First-principles data

* MnFePt3Ni3 (space group Pmmm): PBEsol+DMFT maximum long-time d-shell magnetic moment in the paramagnetic phase 3.743 μ_B, maximum equal-time d-shell moment 3.879 μ_B